* Rh2CaGe2 (#139): r2SCAN mean Bader effective charge Q_B of Ca 1.43 e, mean Bader effective charge Q_B of Rh -0.64 e, mean Bader effective charge Q_B of Ge -0.08 e
* Zn2MnSc3 (#123): r2SCAN mean Bader effective charge Q_B of Sc 1.39 e, mean Bader effective charge Q_B of Mn -1.31 e, mean Bader effective charge Q_B of Zn -1.43 e
* MgIrCuZn (F-43m): r2SCAN mean Bader effective charge Q_B of Mg 1.60 e, mean Bader effective charge Q_B of Ir -1.69 e, mean Bader effective charge Q_B of Cu -0.22 e, mean Bader effective charge Q_B of Zn 0.31 e
* ordered Cd0.5Zn0.5O (#8): r2SCAN mean Bader effective charge Q_B of Cd 1.23 e, mean Bader effective charge Q_B of Zn 1.27 e, mean Bader effective charge Q_B of O -1.25 e
* Zn15Ni2La2 (#166): r2SCAN mean Bader effective charge Q_B of La 1.41 e, mean Bader effective charge Q_B of Ni -0.30 e, mean Bader effective charge Q_B of Zn -0.15 e
* CrInTe2 (#164): r²SCAN+rVV10 mean Bader effective charge Q_B of In 0.54 e, mean Bader effective charge Q_B of Cr 0.98 e, mean Bader effective charge Q_B of Te -0.76 e
* Rb2AgSb (Cmcm): r²SCAN+rVV10 mean Bader effective charge Q_B of Rb 0.72 e, mean Bader effective charge Q_B of Ag -0.34 e, mean Bader effective charge Q_B of Sb -1.11 e
* Pd3EuB (#221): r2SCAN mean Bader effective charge Q_B of Eu 1.40 e, mean Bader effective charge Q_B of Pd -0.45 e, mean Bader effective charge Q_B of B -0.06 e
* Pd6Ca2As3 (#189): r2SCAN mean Bader effective charge Q_B of Ca 1.45 e, mean Bader effective charge Q_B of Pd -0.32 e, mean Bader effective charge Q_B of As -0.33 e
* TcCdSr2O6 (#2): r2SCAN mean Bader effective charge Q_B of Sr 1.64 e, mean Bader effective charge Q_B of Cd 1.34 e, mean Bader effective charge Q_B of Tc 2.54 e, mean Bader effective charge Q_B of O -1.19 e
* NbCoZn (P-62m): r2SCAN mean Bader effective charge Q_B of Nb 1.04 e, mean Bader effective charge Q_B of Co -0.82 e, mean Bader effective charge Q_B of Zn -0.22 e
* CeSrNa2F8 (#119): r2SCAN mean Bader effective charge Q_B of Na 0.92 e, mean Bader effective charge Q_B of Sr 1.72 e, mean Bader effective charge Q_B of Ce 2.66 e, mean Bader effective charge Q_B of F -0.78 e